With HSE06 with spin-orbit coupling where it matters, over all directions, we obtain for SbCl3F2 (space group I-4) a CBM effective mass of 0.78 m0. With HSE06 with spin-orbit coupling where it matters, we obtain for monoclinic Cd₃PI₂Cl (space group Pm, No. 6) (carriers: both) a CBM effective mass of 0.22 m0. Calculations on rhombohedral NaInSe₂ (space group R3̄m, No. 166) with r2SCAN+rVV10, without spin-orbit coupling, over all directions yield a CBM effective mass of 0.36 m0. With HSE06 with spin-orbit coupling where it matters, over all directions, we obtain for CuGa2AsSe2 (space group I-4m2) a CBM effective mass of 0.10 m0. With HSE06 with spin-orbit coupling where it matters, over all directions, we obtain for orthorhombic BaAu₂GeSe₄ (space group I222, No. 23) a CBM effective mass of 0.45 m0. Calculations on rhombohedral ZnAlAsS (space group R3m, No. 160) with HSE06 with spin-orbit coupling where it matters, over all directions yield a CBM effective mass of 0.21 m0. Experiment gives Si (Fd-3m) an electron mass of 1.08 m_e. Calculations on diamond cubic elemental silicon (space group Fd3̄m, No. 227) with HSE06 with spin-orbit coupling where it matters, over all directions yield a CBM effective mass of 0.27 m0. Calculations on trigonal SrMg₂N₂ (space group P3̄m1, No. 164) (carriers: electrons) with HSE06 without spin-orbit coupling, over all directions yield a CBM effective mass of 0.25 m0.